First-principles data

Interstitial Ar in Al7BN8 (Cm) (an ordered alloy) was studied in G0W0@r2SCAN + r2SCAN relaxation energies (remark: the carriers may be the host's own; a lower state may be missing; the guest may have taken a host atom's site; an unsure finite-size correction; the host's gap may be too narrow; not converged with the cell's size; not checked against measurements), where its trap level E_t − E_v (2+/3+) equals 1.14 eV.
Within r2SCAN ΔSCF, an In atom (neighbours O at 2.12, 2.15, 2.18, 2.26 and 2.34 Å; H at 1.90 Å; nearest metal In at 3.22 Å; 1.9 Å from the defect) at two interstitial H from a split H2 (charge 0; as one H on metal and a hydroxyl; the metals nearest to either H are In at 1.9 Å, In at 2.4 Å, Ga at 2.4 Å, In at 2.5 Å and In at 2.9 Å) in amorphous indium gallium oxide with an atomic In:Ga ratio of 3:1 (remark: not checked against measurements; a learned potential made the glass) is found to have an In 3d chemical shift in binding energy, referenced to the average of all In sites in the defect-free film of -0.04 eV.
Within r2SCAN, cleavage on the (110) plane of Si2N2O (Cmc21) (sinoite structure, axes c < b < a, cut between atomic planes 1.47 Å apart, with N outermost on both sides) is found to have a cleavage stress σ at an opening of 1.4 Å (unrelaxed) of 18.9 GPa, a cleavage stress σ at an opening of 1.9 Å (unrelaxed) of 8.20 GPa, a cleavage stress σ at an opening of 2.6 Å (unrelaxed) of 2.35 GPa and a cleavage stress σ at an opening of 3.6 Å (unrelaxed) of 0.46 GPa.
the gas-phase ligand exchange PtH(CH3)2Cp + BH3 → PtH2(CH3)Cp + BH2CH3 was studied in ωB97X-D3(BJ), where its d(Pt-C) for the reacting bond of reactant 1 equals 2.05 Å, its Mayer bond order in reactant 1 of the Pt–C bond involved in the reaction equals 0.91, its q(Pt) (Hirshfeld, reactant 1) equals 0.42 e, its reacting B-H bond distance in reactant 2 equals 1.20 Å, its Mayer bond order in reactant 2 of the B–H bond involved in the reaction equals 0.98 and its Hirshfeld (stockholder) charge of boron in the second reactant equals 0.18 e.